Computed values

crystal; case; theory; remark; result
Si(001)-(2×1) with H on the surrounding sites and one subsurface Sn atom right under the reaction site; reaction Cl* + H* → HCl(g) (recombinative desorption) at neighbouring atoms of two dimers in one row (Si-Cl and Si-H), slab model with a 2.36 nm² lateral cell; HSE06-D3(BJ)//r²SCAN+rVV10; not checked against measurements; "reaction energy to the separated products 3.14 eV; ΔE(ads. products), pre-desorption reaction energy 2.83 eV; desorption energy of the gas-phase product 0.30 eV"
the reaction W(CH3)4* → W(CH3)3* + CH3* on W(110); -; r²SCAN+rVV10//rev-vdW-DF2; this method puts whole depositions too far uphill; energy of reaction with all species adsorbed separately -0.73 eV
amorphous TiO2 with 4.1 OH per nm²; "reaction O-H* + HfCl4 → O-HfCl3* + HCl at a full inhibitor layer of 3-hexyne (bound by hexyne + H* → C6H11*; 2.7 per nm²), less one molecule per cell,, 1.46 nm² cell"; rev-vdW-DF2//r²SCAN+rVV10; "not checked against measurements; one patch of a glass that a learned potential made"; final-state energy with products adsorbed, relative to reactants at infinite separation -1.09 eV
non-crystalline SiO2 with 4.1 surface OH groups per square nanometer; "reaction O-[C4H12NSi]* + Ru(EtCp)(NC4H4) → O-Ru(NC4H4)* + [C4H12NSi]EtCp (Ru(EtCp)(NC4H4) = (ethylcyclopentadienyl)(pyrrolyl)ruthenium) at a full inhibitor layer of bis(dimethylamino)dimethylsilane (bound by SiMe2(NMe2)2 + H* → SiC4H12N* + C2H7N; 2.1 per nm²), 1.45 nm² of surface per supercell"; ωB97M-V//r²SCAN+rVV10; "not checked against measurements; one patch of a glass that a learned potential made; the slab has a lower form"; "final-state energy with products adsorbed, relative to reactants at infinite separation 2.97 eV; ΔE, separated reactants → separated products 3.78 eV"
the reaction CNC(CH3)(O)NC* → CNC(CH3)NC* + O* on Rh(111); -; RPBE//rev-vdW-DF2; not checked against measurements; energy of reaction with all species adsorbed separately -1.54 eV
otherwise H-covered Si(001)-2×1, with one As atom just under the site; reaction Cl* + H* → HCl(g) (recombinative desorption) at the two atoms of one dimer (Si-Cl and Si-H), 2.36 nm² cell; r²SCAN+rVV10; "not checked against measurements; its electronic state is in doubt"; "reaction energy to the separated products 2.17 eV; desorption energy of the gas-phase product 0.18 eV"
CH3CH(CH3)NC(CH3)NC(CH2)CH3* ⟶ CH3C(CH2)NC(CH3)NC(CH3)CH3* + H* at the Ni-terminated (100) facet of δ-phase Ni2Si (lattice constants b < a < c); -; rev-vdW-DF2; not checked against measurements; energy of reaction with all species adsorbed separately 0.36 eV
the reaction SiCl2I* → SiClI* + Cl* on Si-terminated C49-TiSi2(021) (axes a < c < b); -; rev-vdW-DF2; "not checked against measurements; the surface itself rearranges; a bond is so stretched that an adsorbate may be little more than its pieces"; energy of reaction with all species adsorbed separately -0.59 eV
reaction Co(tmeda)Cl2* + SiCl3* → Co(tmeda)Cl* + SiCl4* on Co/Si-terminated CoSi(100); tmeda: tetramethylethylenediamine; RPBE//rev-vdW-DF2; this method puts whole depositions too far uphill; energy of reaction with all species adsorbed separately 1.05 eV
bare Ru(0001) slab; "reaction HfCp(NMe2)3 → C11H22HfN3* + H* (by C-H scission; HfCp(NMe2)3 = (cyclopentadienyl)tris(dimethylamido)hafnium) at a full inhibitor layer of pyridine (bound by pyridine → pyridine*; 2.5 per nm²), 1.57 nm² of surface per supercell"; rev-vdW-DF2//r²SCAN+rVV10; "not checked against measurements; a product has no bond to the surface, and might desorb"; final-state energy with products adsorbed, relative to reactants at infinite separation 0.09 eV
elementary step HCOOH* + * → COOH* + H* on Ni(111); -; optB88-vdW//rev-vdW-DF2; not checked against measurements; energy of reaction with all species adsorbed separately -0.33 eV
CO2(ads) → CO(ads) + O(ads) on TiN(100) with mixed N/Ti termination; -; optB88-vdW//rev-vdW-DF2; not checked against measurements; energy of reaction with all species adsorbed separately -0.04 eV
the reaction SiClF* → SiCl* + F* on Si/Ti-terminated Ti5Si3(0001); -; optB88-vdW//rev-vdW-DF2; "not checked against measurements; the program warned about an electronic state"; energy of reaction with all species adsorbed separately -0.63 eV
fragmentation of adsorbed Ru(PF3)3 into Ru(PF3)2 and PF3 adspecies on Al-terminated RuAl(100); -; RPBE//rev-vdW-DF2; "this method puts whole depositions too far uphill; an adsorbate has partly split"; energy of reaction with all species adsorbed separately -0.26 eV
elementary step CCC* → C2* + C* on NbSi2(10-12) with Si termination; -; rev-vdW-DF2; "not checked against measurements; the surface itself rearranges"; energy of reaction with all species adsorbed separately 0.82 eV
a-Sc2O3; reaction Sc-O + H2O → Sc-OH + H-O of one molecule with one Sc-O bond, at one 2.11 Å bond picked for a low transition state and for a low product, with the attacked Sc bonded to 6 O, and the leaving O to 4 Sc at angles of 101°, 104° and 113° to the bond; r²SCAN+rVV10; "this method missed its lab check on reaction energies; a learned potential made the glass; other bonds change too; the search is unsure in glasses with a metal; the attacked bond doesn't fully break"; Δ_rE relative to the infinitely separated molecule and glass, negative if exoergic -0.97 eV